Calculated properties

An In atom (neighbours O at 2.05, 2.15, 2.21, 2.23 and 2.56 Å; nearest metal Zn at 3.14 Å; 1.99 Å from the defect) with the most spin in its sphere at an O vacancy (charge +1; the missing O was bonded to 2 In and 1 Zn; nearest metals Zn at 1.9 Å, In at 2.0 Å, In at 2.0 Å, Ga at 3.3 Å and Zn at 3.6 Å) in a-InGaZnO$_{4}$ (cooling rate 3 K/ps) was studied in LAK on r2SCAN geometries (remark: a learned potential made the glass; this form is never the stable one in HSE06), where its s-like net spin within the atom's PAW radius equals 0.048 electrons, its p-projected spin density integrated over the atomic PAW sphere equals 0.037 electrons and its l = 2 spin population in the atom's PAW augmentation sphere equals 0.006 electrons.